Calculated properties

DFT (PBE) run on fluorite-type niobium dihydride finished: density of states within about 0.4 eV of the Fermi level = 0.353 states/eV per atom, highest zone-centre vibration of the computed cell = 1340 cm⁻¹
SCAN run on Pd8Pb3Si (palladium lead silicide) [P-6m2, no. 187], at 12 GPa finished: density of states within about 0.4 eV of the Fermi level = 0.405 states/eV per atom